TaVPt$_2$ (P4/mmm, No. 123) by r2SCAN meta-GGA => σ$_{abs}$/V for a small spherical nanoparticle in water at λ = 400–700 nm 12 μm²/μm³, σ$_{abs}$/V for a small spherical nanoparticle in water at λ = 700–1350 nm 4.2 μm²/μm³
LaRh2Al10 (Cmcm) by r2SCAN meta-GGA => σ$_{abs}$/V for a small spherical nanoparticle in water at λ = 400–700 nm 11 μm²/μm³, σ$_{abs}$/V for a small spherical nanoparticle in water at λ = 700–1350 nm 3.5 μm²/μm³
SrMg$_2$Sn$_2$ (P4/nmm, No. 129) by r2SCAN meta-GGA => σ$_{abs}$/V for a small spherical nanoparticle in water at λ = 400–700 nm 11 μm²/μm³, σ$_{abs}$/V for a small spherical nanoparticle in water at λ = 700–1350 nm 6.1 μm²/μm³
La2ScSnO (P4/mmm) by r2SCAN meta-GGA => σ$_{abs}$/V for a small spherical nanoparticle in water at λ = 400–700 nm 18 μm²/μm³, σ$_{abs}$/V for a small spherical nanoparticle in water at λ = 700–1350 nm 7.8 μm²/μm³